Simulation summary

formula & system & method & remark & defect segregation energy E_seg, referenced to the same defect in bulk silicon (negative if bound) [eV] \\
\hline
diffusion of the interstitial H along the Σ19 (331)[1-10] symmetric tilt grain boundary in diamond-cubic Si & in the 0 charge state & DD-PBE0 & not checked against measurements; its electronic state is unsure & -0.42 \\